Simulation summary

Crystal  Space group  Method  Result
LiFe(SeO4)Cl  P21/m  r²SCAN+U  number of electrons in occupied 2p states per O atom 5.0; band center ε_2p − E_VBM of occupied O states -4.06 eV
rubidium lithium scandium antimonide RbLi2ScSb2  P-3m1  r²SCAN+rVV10  number of electrons in occupied 5p states per Sb atom 4.5; band center ε_5p − E_VBM of occupied Sb states -2.11 eV